{"compound": "SbTa3", "space_group": "Pm-3n", "method": "r2SCAN", "reflectivity for light of wavelength 450 nm [%]": 56, "reflectivity for light of wavelength 550 nm [%]": 51, "reflectivity for light of wavelength 633 nm [%]": 55, "reflectivity for light of wavelength 650 nm [%]": 56}
{"compound": "Ge2Mg7Pt", "space_group": "P3m1", "method": "r2SCAN", "reflectivity for light of wavelength 450 nm [%]": 56, "reflectivity for light of wavelength 550 nm [%]": 51, "reflectivity for light of wavelength 633 nm [%]": 42, "reflectivity for light of wavelength 650 nm [%]": 42}